Calculated properties

rev-vdW-DF2 run on SiClCH3* → CH3* + SiCl* on Si-terminated NiSi2(111) (remark: this method missed its lab check) finished: activation energy from the adsorbed reactant = 1.30 eV
HSE06 on r²SCAN geometries run on non-crystalline Ga-Zn oxide of metal composition Ga:Zn = 1:2, O atom (bonded to 1 Ga and 3 Zn; 3.86 Å from the defect) at an O vacancy holding two H (charge +2; as one H on metal and a hydroxyl; the missing O was bonded to 2 Ga and 1 Zn; nearest metals Ga at 1.8 Å, Ga at 1.9 Å, Zn at 2.3 Å, Zn at 2.7 Å and Zn at 3.6 Å) (remark: such values missed their lab check; a learned potential made the glass) finished: oxygen-17 quadrupolar coupling C_Q = 3.69 MHz
PBEsol run on polar orthorhombic (Pca2_1) ZrO2, Gd on 3.12% of cation sites, Sc on 3.12% of cation sites, compensating O vacancies on 1.56% of O sites, zero stress, single Zr30GdScO63 SQS, homogeneous polarization switching via Pbcm, O ions crossing the cation planes (remark: not checked against measurements) finished: polarization reversal barrier = 134.5 meV per formula unit, ΔE(reversed − initial), same dopant site occupancy = 2.7 meV per formula unit, P_s along c (ΔP/2) = 66.1 μC cm⁻²
a collision-limit estimate on ωB97M(2)//PBE0-D3(BJ) run on the gas-phase reaction AlMe3(py) → AlMe3 + pyridine, py: pyridine (remark: not checked against measurements) finished: upper bound on log10(k∞/s⁻¹) at 200 °C = 6.4, upper bound on log10(k∞/s⁻¹) at 300 °C = 8.5, upper bound on log10(k∞/s⁻¹) at 400 °C = 9.9
HSE06-D3(BJ)//r²SCAN+rVV10 run on amorphous TiO2 surface with an OH density of 4.1 nm⁻², reaction [C4H9S]* + MoO2Cl2 → Cl* + [C4H9S]MoO2Cl at a full inhibitor layer of butanethiol (bound by BuSH + OH* → C4H9S* + H2O; 2.7 per nm²), 1.46 nm² supercell (remark: not checked against measurements; one patch of a glass that a learned potential made) finished: reaction energy from the separated reactants to the separated products = 0.21 eV
a collision-limit estimate on PBE0-D3(BJ) run on gas-phase reaction BH → B + H (remark: not checked against measurements) finished: upper bound on log10(k∞/s⁻¹) at 200 °C = -20.8, upper bound on log10(k∞/s⁻¹) at 300 °C = -14.4, upper bound on log10(k∞/s⁻¹) at 400 °C = -9.9
r²SCAN + one-dimensional multiphonon theory with HSE06 coupling run on 4H-silicon carbide, Mn on the Si site (Mn_Si), at the h site of Si, total magnetic moment 4 μ_B for q = -1 and 5 μ_B for q = -2 (remark: such values missed their lab check badly, and real capture can be far faster) finished: direct NMP electron capture cross section, 300 K, charge state -1 = 5.7e-18 cm²
DD-PBE0 on r²SCAN geometries run on an extra Ir atom in amorphous Si3N4, charge 0, mean over cells (remark: not checked against measurements; a learned potential made the glass; the guest binds to a flaw of the glass in some cells) finished: barrier to diffuse 10 Å from its lowest-energy site = 3.89 eV